First-principles data

Compound; Symmetry; Theory; Result
monoclinic barium copper niobate; C2/m; r²SCAN+U; "electrons per atom (filled shells, Ba 5p) 5.9; band centre from the valence band top (filled shells, Ba 5p) -10.44 eV; electrons per atom (filled shells, Cu 3d) 9.2; band centre from the valence band top (filled shells, Cu 3d) -3.23 eV; electrons per atom (filled shells, Nb 4d) 2.6; band centre from the valence band top (filled shells, Nb 4d) -3.40 eV"
monoclinic RhPt2Ge4; C2/m; DFT (r2SCAN); "interband ε2 (0.5 eV) 41; interband ε2 (0.75 eV) 30; interband ε2 (1 eV) 26; interband ε2 (1.25 eV) 32; interband ε2 (1.5 eV) 28; interband ε2 (2 eV) 21"
triclinic C18H24Cl2N4O2; P-1; r²SCAN with spin–orbit coupling; "valence spin splitting 0.00 meV; valence spin splitting coefficient α 0.00 eV Å; conduction spin splitting 0.00 meV; conduction spin splitting coefficient α 0.00 eV Å"
monoclinic MgCd2I6; C2/m; r²SCAN+rVV10; "energy above hull 3 meV/atom; cohesive energy 2.34 eV/atom; density 5.25 g/cm³; formation energy with spin-orbit coupling -0.862 eV/atom"